HgSnS2 in No. 160 / r²SCAN / me* 0.59 m₀
Pb2Hg2S3Se in P3m1 / PBEsol / crystallographic density Dx 6.744 g/cc / ⟨dNN⟩ 2.663 angstrom / lattice parameter a 4.266 angstrom / unit-cell parameter c 15.47 angstrom / mean distance between the mercury site and the 4 closest atoms 2.599 angstrom